DFT results

- ordered InBr0.75Cl0.25, ultrathin sheet: DFT-PBEsol (remark: doubtful: the cell and its end members may not have kept one structure) enthalpy of mixing from the two-dimensional end members InCl and InBr of the same structure type 5.154 meV per atom
- ordered InBr0.25Cl0.75, ultrathin sheet: BLYP (remark: doubtful: the cell and its end members may not have kept one structure) enthalpy of mixing from the two-dimensional end members InCl and InBr of the same structure type 4.137 meV per atom